Calculated properties

| crystal | symmetry | case | theory | remark | result |
|---|---|---|---|---|---|
| monoclinic CuZn2(BC4N4)3(CN)4 | Cm | - | r2SCAN+rVV10 | - | ρ_calc 1.86 g/cc; signed distance to the hull of all other phases (positive above) 598 meV/atom; E_coh per atom 5.63 eV per atom |
| orthorhombic Cr5B6 | Cmmm | (131) face | r2SCAN meta-GGA | - | surface energy γ 2.55 J/m2 |
| orthorhombic GeSbTe2Se | Cmc2_1 | (021) face | r2SCAN+rVV10 | - | surface energy γ 0.33 J/m2 |
| AlSb | F-43m | - | HSE06 hybrid DFT | - | hole Fermi surface complexity factor (HSE06) 2.0; mh* in the lightest direction (HSE06) 0.38 mₑ; maximum effective mass of holes over all directions with the HSE06 hybrid functional 0.38 mₑ; smallest HSE06 direct gap between the top two valence bands near the band edge 0.00 eV; assured hole Fermi surface complexity factor (HSE06) 2.0; assured DOS mass md* for holes from HSE06 0.61 mₑ |
| KAlSi3O8 | P-1 | neutral O vacancy, O-rich | r2SCAN meta-GGA | - | energy of formation 5.67 eV |
| monoclinic RuTaO4 | C2/m | - | r2SCAN meta-GGA | the magnetic order is undecided | largest site-resolved magnetic moment 0.60 Bohr magnetons; saturation magnetic polarisation Js 0.00 T; magnitude of the spin polarization at the Fermi level 0.00 %; energy of the lowest non-ferromagnetic order relative to the ferromagnetic state -2 meV per magnetic atom |
| monoclinic AlZr6N3 | P2_1/m | (10-1) face | r2SCAN meta-GGA | - | surface energy γ 1.75 J/m2 |
| La7Ru3 | Pnma | (010) surface | r2SCAN+rVV10 | - | surface energy γ 0.92 J/m2 |